Calculated properties

crystal	space group	system	functional	remark	result
CuAl2	I4/mcm	randomly distributed Sn_Al substitutional defects, c = 24.8/100 per lattice site, or 37% relative to Al sites only	r2SCAN on PBEsol geometries	-	g(E_F), electronic density of states per atom at the Fermi level 0.26 states/(eV atom)
amorphous Ta45Si30C25	-	melt-quenched	r2SCAN on PBEsol geometries	some light atoms bonded to each other; a learned potential made the glass	electronic DOS N(ε_F) per atom 0.35 states/(eV atom)
HfSi2	Cmcm	freestanding [100]-oriented nanowire, 0.92 nm in diameter,, wire stoichiometry Hf5Si10, 15 atoms in the 1D unit cell	PBEsol on rescaled r2SCAN geometries	partly reconstructed from the ideal cut; its moments gain little, and may vanish with more k-points	g(E_F), electronic density of states per atom at the Fermi level 0.550 states/(eV atom)
amorphous phase of Ir50Ta50	-	rapidly cooled from the liquid state	r2SCAN on PBEsol geometries	a learned potential made the glass	electronic DOS N(ε_F) per atom 0.64 states/(eV atom)
amorphous phase of Ti30Si45N25	-	rapidly cooled from the liquid state	r2SCAN on PBEsol geometries	a learned potential made the glass	electronic DOS N(ε_F) per atom 0.41 states/(eV atom)
PdSi	Pnma	freestanding [100]-oriented nanowire, 0.73 nm in diameter,, wire stoichiometry Pd8Si8, 16 atoms in the 1D unit cell	r2SCAN meta-GGA	partly reconstructed from the ideal cut	g(E_F), electronic density of states per atom at the Fermi level 0.521 states/(eV atom)
Ir	Fm-3m	randomly placed As atoms on Ir sites, 12.0 per 100 lattice sites	DFT (PBEsol)	-	g(E_F), electronic density of states per atom at the Fermi level 0.94 states/(eV atom)
W	Im-3m	randomly distributed Mg_W substitutional defects, concentration of 6.0 per 100 host sites	LDA on PBEsol geometries	-	g(E_F), electronic density of states per atom at the Fermi level 0.45 states/(eV atom)